{"compound": "Fe7(PO4)6", "space_group": "P-1", "system": "(010) surface, ending in O (out of FeO3) over FeO2 (out of FeO3) and P", "method": "r2SCAN+U", "E_surf [J m⁻²]": 0.68}
{"compound": "V2O(PO4)", "space_group": "I41/amd", "system": "(110) surface, ending in half a plane of OP over V2O4", "method": "r2SCAN", "E_surf [J m⁻²]": 1.53}
{"compound": "La2TeF4 (0001) surface", "space_group": "R-3m", "system": "F termination above F and La", "method": "r2SCAN", "E_surf [J m⁻²]": 0.68}
{"compound": "RhIn3 (100) surface", "space_group": "P42/mnm", "system": "a half-occupied layer of In termination above RhIn2", "method": "r2SCAN", "E_surf [J m⁻²]": 0.96}
{"compound": "Y6MoO12", "space_group": "R-3", "system": "(21-34) surface, ending in Y6MoO12 over Y6MoO12", "method": "r2SCAN", "E_surf [J m⁻²]": 1.25}
{"compound": "TiV2C (100) surface", "space_group": "Cmcm", "system": "TiV2C termination above TiV2C", "method": "r2SCAN", "E_surf [J m⁻²]": 2.88}
{"compound": "Sn3Se4", "space_group": "C2/m", "system": "(20-1) surface, ending in Se over Sn", "method": "r2SCAN+rVV10", "E_surf [J m⁻²]": 0.24}
{"compound": "CuMg4O5 (401) surface", "space_group": "C2/m", "system": "O termination above CuMg4O3", "method": "r2SCAN", "E_surf [J m⁻²]": 0.84}
{"compound": "Ge-III (100) surface", "system": "Ge termination above Ge, Ge and Ge", "method": "r2SCAN", "E_surf [J m⁻²]": 1.02, "measured": "Ge (Fd-3m): surface energy 1.06 J/m² ({111} implied)"}
{"compound": "cubic ZnIn2S4 (211) surface", "space_group": "Fd-3m", "system": "a half-occupied layer of InS2 termination above ZnInS2", "method": "r2SCAN", "E_surf [J m⁻²]": 0.52}
{"compound": "V4C3", "space_group": "Cmmm", "system": "(110) surface, ending in half a plane of C over 2 V", "method": "r2SCAN", "E_surf [J m⁻²]": 2.92}
{"compound": "Ca2Pd2Sb (110) surface", "space_group": "C2/c", "system": "a half-occupied layer of Ca termination above Pd", "method": "r2SCAN", "E_surf [J m⁻²]": 0.94}
{"compound": "CaZnSi (10-12) surface", "space_group": "P63/mmc", "system": "ZnSi termination above 2 Ca", "method": "r2SCAN", "E_surf [J m⁻²]": 1.05}
{"compound": "ThCo (001) surface", "space_group": "Cmcm", "system": "ThCo termination above ThCo", "method": "r2SCAN", "E_surf [J m⁻²]": 1.55}
{"compound": "BaAuScTe3", "space_group": "P21/m", "system": "(100) surface, ending in Au over Te", "method": "r2SCAN+rVV10", "E_surf [J m⁻²]": 0.57}
{"compound": "Magnéli phase V4O7 (001) surface", "system": "O termination above VO", "method": "r2SCAN", "E_surf [J m⁻²]": 1.12}